Calculated properties

Task: estimate the WC result for the (11-20) surface of RuPt (space group P-6m2) (8.2 Å film).
Answer: D(E) averaged from about 0.2 eV below to about 0.2 eV above E<sub>F</sub> 1.462 states/eV per atom

Q: What does HSE06 give for Ni3In (space group P63/mmc)?
A: The D(E) averaged from about 0.2 eV below to about 0.2 eV above E<sub>F</sub> is 0.377 states/eV per atom, the spin polarization near the Fermi level is -32.59 % and the maximum site-projected spin moment is 0.629 μ_B.

Q: What does HSE06 give for a (001)-oriented film of Mg-Sc-Ni compound MgScNi (about 8 Å thick (on the ordered crystal's own axes), with In for the outermost Mg)?
A: The D(E) averaged from about 0.2 eV below to about 0.2 eV above E<sub>F</sub> is 0.428 states/eV per atom.

Task: estimate the WC result for the (10-10) surface of hexagonal Pd<sub>6</sub>SnSb<sub>2</sub> (palladium tin antimonide) (space group P-62m) (6.4 Å film).
Answer: D(E) averaged from about 0.2 eV below to about 0.2 eV above E<sub>F</sub> 0.525 states/eV per atom

Task: estimate the MS1 result for ScRuIn (space group P-62m).
Answer: D(E) averaged from about 0.2 eV below to about 0.2 eV above E<sub>F</sub> 0.756 states/eV per atom

Task: estimate the PBEsol result for the (10-10) surface of rhombohedral Sc-Rh-Ni-Ga compound Sc<sub>4</sub>Rh<sub>2</sub>NiGa (space group R-3m) (5.2 Å film).
Answer: D(E) averaged from about 0.2 eV below to about 0.2 eV above E<sub>F</sub> 0.816 states/eV per atom

Task: estimate the PBEsol result for the (110) surface of tetragonal Hf-Zr-Zn compound HfZr<sub>4</sub>Zn (space group P4/mmm) (6.6 Å film).
Answer: D(E) averaged from about 0.2 eV below to about 0.2 eV above E<sub>F</sub> 1.413 states/eV per atom

Task: estimate the rev-vdW-DF2 result for the (110) surface of cubic Ti-Ir-Pd-Cu compound TiIrPdCu (space group F-43m) (10.7 Å film).
Answer: D(E) averaged from about 0.2 eV below to about 0.2 eV above E<sub>F</sub> 0.467 states/eV per atom